Computed values

| formula | symmetry | case | measured | functional | result |
|---|---|---|---|---|---|
| Rh3Sn2Bi | P6/mmm | (10-10) surface | - | r2SCAN meta-GGA | surface energy 1.23 J/m2 |
| tetragonal ordered Mg₀.₅Zn₀.₅S | P4̄m2, No. 115 | - | - | r2SCAN meta-GGA | energy of formation -1.30 eV/atom |
| trigonal Ga₄Si₂As₂TeSe₃ | P3m1, No. 156 | - | - | HSE06 hybrid DFT | theoretical band gap 1.04 eV |
| monoclinic Y₄Cr₂TaSbO₁₄ | C2/m, No. 12 | - | - | r2SCAN+U | density 6.18 g/cm³; energy above competing phases 25 meV/atom |
| GaSiAsSe | P-3m1 | - | - | r2SCAN meta-GGA | electronic permittivity by r2SCAN 8.74 |
| Sn2TaSe2 | Fmm2 | - | - | rev-vdW-DF2 | net moment 0.00 μB/atom |
| Mn3Ta2O8 | I41/a | (121) surface | - | r2SCAN+U | surface energy 0.98 J/m2 |
| tetragonal SnP | - | - | - | r2SCAN meta-GGA | energy above competing phases 41 meV/atom; states at Fermi level 0.24 per eV per atom |
| trigonal Hf₆Te₂S | P3̄m1, No. 164 | - | - | r2SCAN meta-GGA | net moment 0.00 μB/atom |
| β-Ti₃Au | Pm3̄n, No. 223 | - | - | r2SCAN meta-GGA | largest atomic moment 0.28 μB; magnetisation 0.00 T; size of the spin polarisation at Fermi level 0.00 %; lead of parallel spins over the best other order -4 meV per magnetic atom |
| famatinite In₀.₂₅Ga₀.₇₅As | - | - | - | r2SCAN meta-GGA | bulk modulus 68 GPa |
| tetragonal MgAs₂ | I4₁22, No. 98 | - | - | r2SCAN meta-GGA | shear modulus 20 GPa; Young's modulus 53 GPa |
| 2H-MoS₂ | P6₃/mmc, No. 194 | - | density = 5.06 g/cm³ (hexagonal, molybdenite, 288 K), cohesive energy = 5.13 eV per atom (heats of formation) | r2SCAN+rVV10 | density 4.90 g/cm³; energy above competing phases -258 meV/atom; cohesive energy 5.04 eV/atom |
| ScTi4B6C2 | R-3m | (0001) surface | - | r2SCAN meta-GGA | work function 3.29 eV |
| trigonal PS₂ | P3̄m1, No. 164 | - | - | rev-vdW-DF2 | energy of formation -0.07 eV/atom |
| monoclinic LiGe₂Br₅ | Cm, No. 8 | - | - | r2SCAN meta-GGA | electronic permittivity by r2SCAN 4.83 |